When AlV3O9 in C2/c is calculated with r2SCAN, the frequency of the most intense Raman mode is 1018 cm-1, the area percentage of the strongest Raman peak is 45, the differential Raman cross section per unit volume of the strongest line is 630 ×10⁻⁹ per cm per sr, the sum of the scattering efficiencies of all Raman lines is 1400 ×10⁻⁹ per cm per sr and the orientationally averaged clamped-ion permittivity is 3.71.

We ran r2SCAN on Na₂ZnSi₂O₆ in Fdd2 and found that its frequency of the most intense Raman mode is 404 cm-1, its area percentage of the strongest Raman peak is 18, its differential Raman cross section per unit volume of the strongest line is 15 ×10⁻⁹ per cm per sr, its sum of the scattering efficiencies of all Raman lines is 83 ×10⁻⁹ per cm per sr and its orientationally averaged clamped-ion permittivity is 2.50.